DFT results

- Nb₂W₂S₇Te [P3m1], Sc on the W site (site 2 of 2), 1 out of 6: r2SCAN+D3(BJ) substitutional energy -1.3 eV
- SrAg₄Zn [P3m1], Ca on the Sr site, 1 out of 9: MACE-MPA-0 (machine-learned potential) substitutional energy 0.1 eV
- Pd₄In₃ [R3̄], Pb on the In site, 1 out of 12: GGA-PBEsol (remark: doubtful) substitutional energy 0.9 eV
- Ti₄Pt₄GeSi₃ [I4̄2m], As on the Si site (site 2 of 2), 1 out of 6: HSE (remark: doubtful: it includes the strain energy of another functional's geometry) substitutional energy 1.3 eV